Calculated properties

Crystal	Space group	Theory	Remark	Result
K3MoO3F3	R3	MVS	-	calculated smallest direct gap 4.608 eV
CsReCl6	R-3	DFT (r2SCAN)	-	magnetic moment 0.25 Bohr magnetons per atom
CaCrF6	R-3	SevenNet-0 (machine-learned potential)	-	softest optical mode frequency at q = 0 (negative if unstable) 36.89 1/cm
Ce2O2Se	P-3m1	DFT (r2SCAN)	doubtful: the cell isn't fully relaxed	V/N 19.6 Å³ per atom